{"formula": "bare tungsten(110)", "case": "reaction C2H3O2* → C2H3O* + O* at a full inhibitor layer of acetic acid (bound by AcOH → C2H3O2* + ½ H2; 7.4 per nm²), 1.48 nm² supercell", "xc": "transition-state theory on r²SCAN+rVV10", "remark": "this method missed its lab check on layers' densities and losses; the products may lie far above their lowest places", "decadic logarithm of the reverse reaction rate constant, k in s⁻¹, at 250 °C": 11.8}
{"formula": "bare TiN(100) surface", "case": "reaction RuO4 → RuO3* + O* at a full inhibitor layer of trichloro(propyl)silane (bound by Si(nPr)Cl3 → SiC3H7Cl2* + Cl*; 1.7 per nm²), A = 1.78 nm², P = 10 Pa", "xc": "transition-state theory on r²SCAN+rVV10", "remark": "not checked against measurements; with estimated vibrations", "decadic logarithm of the reverse reaction rate constant, k in s⁻¹, at 250 °C": 7.9}